Computed values

Fe3Y2Si (space group P6_3/mmc) by r2SCAN (remark: doubtful) -> bulk modulus 95 GPa
Ag6Eu2SrSi6 (space group Fmmm) by MACE-MPA-0 (machine-learned potential) -> bulk modulus 72 GPa
InGa2TeSe2 (space group Cm) by MACE-MPA-0+D3(BJ) (machine-learned potential) -> bulk modulus 30 GPa
CaAg2Se2 (space group P-3m1) by PBEsol -> bulk modulus 61 GPa
Na4KI5 (space group Immm) by PET-OMat-S (machine-learned potential) -> bulk modulus 14 GPa
CaBa2B2Se2S4 (space group P-1) by PET-OMAD-S (machine-learned potential) -> bulk modulus 38 GPa
Ba2SiS4 (space group P2_1/m) by MACE-MPA-0 (machine-learned potential) -> bulk modulus 30 GPa
GdBaO2 (space group R-3m) by SevenNet-l3i5 (machine-learned potential) -> bulk modulus 84 GPa